Calculated properties

formula & space group & system & functional & WF [eV] \\
\hline
Sn₂Ni₃CuAu (010) surface & Cm & 7.8-Å-thick slab & GGA-PBEsol & 4.66 \\